Computed values

We ran PBEsol on Fe substituting for Co (next to 8 Co and 4 Rh) in Rh4Co5 in I4/mmm (1 in 15) and found that its electronic density of states near the Fermi level (within about 0.4 eV) is 1.467 states/eV per atom, its spin polarisation near the Fermi level is -12.07 %, its cell spin magnetic moment is 28.42 μB and its highest spin magnetic moment among all atomic sites is 2.499 μB.

We ran TASK on a neutral iridium vacancy (V_{Ir}) in DyIr₂Si₂ in I4/mmm (25-atom supercell) and found that its electronic density of states near the Fermi level (within about 0.4 eV) is 0.612 states/eV per atom, its spin polarisation near the Fermi level is -51.44 %, its cell spin magnetic moment is 24.8 μB and its highest spin magnetic moment among all atomic sites is 4.739 μB.

We ran PBEsol on phosphorus incorporated on the oxygen sublattice (P_{O}) in niobium monoxide in Pm3̄m (16.7% P-doped) and found that its electronic density of states near the Fermi level (within about 0.4 eV) is 0.383 states/eV per atom.

We ran r2SCAN+SOC on silver incorporated on the titanium sublattice (Ag_{Ti}) (7-fold site) in Ti₃B₄ in C2/m (1-in-15 replacement) and found that its electronic density of states near the Fermi level (within about 0.4 eV) is 0.348 states/eV per atom.

When D022 tantalum trialuminide is calculated with OFR2, the electronic density of states near the Fermi level (within about 0.4 eV) is 0.180 states/eV per atom.

We ran PBEsol on a neutral zinc vacancy (V_{Zn}) in La₁₃Zn₂ in P1̄ (30-atom supercell) and found that its electronic density of states near the Fermi level (within about 0.4 eV) is 1.429 states/eV per atom.

When tungsten incorporated on the titanium sublattice (W_{Ti}) in TiNb₂TaC₄ in P4/mmm (25% W-doped) is calculated with LDA, the electronic density of states near the Fermi level (within about 0.4 eV) is 0.353 states/eV per atom.

We ran HSE06 on Ca₂HfPt₇P₃ in I4̄m2 and found that its electronic density of states near the Fermi level (within about 0.4 eV) is 0.258 states/eV per atom.

We ran HSE06 on Sb substituting for Sn in ZrPt6Sn in P4/mmm (1 in 4) and found that its electronic density of states near the Fermi level (within about 0.4 eV) is 0.193 states/eV per atom.

We ran r2SCAN+D3(BJ) on a neutral zinc vacancy (V_{Zn}) (6-fold site) in MgCu₆Zn₆ in P6/mmm (39-atom supercell) and found that its electronic density of states near the Fermi level (within about 0.4 eV) is 0.281 states/eV per atom.

When phosphorus incorporated on the bismuth sublattice (P_{Bi}) in Pd₃AuBi₂Sb₆ in R3̄ (1-in-8 replacement) is calculated with r2SCAN+SOC, the electronic density of states near the Fermi level (within about 0.4 eV) is 0.374 states/eV per atom.

We ran HSE06 on tungsten incorporated on the aluminum sublattice (W_{Al}) in CsCl-type nickel monoaluminide (1-in-16 replacement) and found that its electronic density of states near the Fermi level (within about 0.4 eV) is 0.364 states/eV per atom.

When sulfur incorporated on the oxygen sublattice (S_{O}) in Zr₃Al₂O in P4₁32 (1-in-4 replacement) is calculated with WC, the electronic density of states near the Fermi level (within about 0.4 eV) is 0.508 states/eV per atom.

We ran PBEsol on ScZn₂ in P6̄2m and found that its electronic density of states near the Fermi level (within about 0.4 eV) is 0.542 states/eV per atom.

When a neutral Ga vacancy in SrAg8Ga4 in C2/m (26-atom cell) is calculated with rev-vdW-DF2, the electronic density of states near the Fermi level (within about 0.4 eV) is 0.340 states/eV per atom.

When B substituting for N (next to 3 Hf and 3 Nb) in HfTiNbN3 in P3m1 (1 in 27) is calculated with HSE12s (remark: doubtful: the result may have an error that comes from the set-up or the analysis), the electronic density of states near the Fermi level (within about 0.4 eV) is 0.282 states/eV per atom.

When HfTe₄ in C2/c is calculated with PBEsol, the electronic density of states near the Fermi level (within about 0.4 eV) is 0.273 states/eV per atom.

We ran PBEsol on iron incorporated on the vanadium sublattice (Fe_{V}) (site 1 of 2) in V₅RuGa₂ in P4̄m2 (1-in-20 replacement) and found that its electronic density of states near the Fermi level (within about 0.4 eV) is 0.901 states/eV per atom.

We ran HSE03 on Hf3MnIr2 in P4/mmm and found that its electronic density of states near the Fermi level (within about 0.4 eV) is 0.353 states/eV per atom.

We ran optB88-vdW on LaRh₃Ga₂ in P6/mmm and found that its electronic density of states near the Fermi level (within about 0.4 eV) is 0.491 states/eV per atom.

We ran PBEsol on palladium incorporated on the cobalt sublattice (Pd_{Co}) in PuCo₂ in Fd3̄m (1-in-16 replacement) (remark: doubtful) and found that its electronic density of states near the Fermi level (within about 0.4 eV) is 2.264 states/eV per atom, its spin polarisation near the Fermi level is 74.53 %, its cell spin magnetic moment is 26.44 μB and its highest spin magnetic moment among all atomic sites is 4.524 μB.

When a neutral arsenic vacancy (V_{As}) (site 1 of 8) in ordered In₀.₂₅Al₀.₇₅BAs₂ in Cm (48-atom supercell) is calculated with r2SCAN, the electronic density of states near the Fermi level (within about 0.4 eV) is 0.090 states/eV per atom.

We ran PBEsol on a neutral O vacancy (site 2 of 3) in NbTi3O8 in Immm (36-atom cell) and found that its electronic density of states near the Fermi level (within about 0.4 eV) is 0.527 states/eV per atom.

When Mn substituting for Cu in Pt2CuAl in P4/mmm (25% Mn) is calculated with PBEsol, the electronic density of states near the Fermi level (within about 0.4 eV) is 0.266 states/eV per atom, the spin polarisation near the Fermi level is -18.54 %, the cell spin magnetic moment is 4.125 μB and the highest spin magnetic moment among all atomic sites is 3.591 μB.

When copper incorporated on the gold sublattice (Cu_{Au}) in LaYAuSi₃ in Fmmm (1-in-4 replacement) is calculated with vdW-DF-C09, the electronic density of states near the Fermi level (within about 0.4 eV) is 0.353 states/eV per atom.

When aluminum incorporated on the zirconium sublattice (Al_{Zr}) in AlB2-type zirconium diboride (1-in-8 replacement) is calculated with HSE06, the electronic density of states near the Fermi level (within about 0.4 eV) is 0.082 states/eV per atom.

We ran HSE06+D3(BJ) on chlorine incorporated on the selenium sublattice (Cl_{Se}) (site 1 of 6) in NbMo₃Se₆Te₂ in P1 (1-in-12 replacement) (remark: doubtful: the average over energy may be far from the value at the Fermi level itself, and can even change the other way) and found that its electronic density of states near the Fermi level (within about 0.4 eV) is 0.285 states/eV per atom.

When a neutral bismuth vacancy (V_{Bi}) (5-fold site) in Ba₂GeBi₅ in I4mm (32-atom supercell) is calculated with GAM, the electronic density of states near the Fermi level (within about 0.4 eV) is 0.496 states/eV per atom.

We ran HSE06 on Mg₂FeCu₇In₂ in P2₁ (intermediate pair) and found that its electronic density of states near the Fermi level (within about 0.4 eV) is 0.341 states/eV per atom, its spin polarisation near the Fermi level is -2.42 %, its cell spin magnetic moment is 5.861 μB and its highest spin magnetic moment among all atomic sites is 3.167 μB.

We ran PBEsol on Sr₂Cu₄GeAs₃ in P4̄m2 and found that its electronic density of states near the Fermi level (within about 0.4 eV) is 0.308 states/eV per atom.

When a neutral Ag vacancy (site 2 of 3) in Au6Ag5Ge in Immm (36-atom cell) is calculated with r2SCAN, the electronic density of states near the Fermi level (within about 0.4 eV) is 0.296 states/eV per atom.

When iron incorporated on the manganese sublattice (Fe_{Mn}) in Y₂MnNi₄P₃ in P4̄m2 (1-in-4 replacement) is calculated with PBEsol, the electronic density of states near the Fermi level (within about 0.4 eV) is 0.594 states/eV per atom, the spin polarisation near the Fermi level is 5.56 %, the cell spin magnetic moment is 12.9 μB and the highest spin magnetic moment among all atomic sites is 2.893 μB.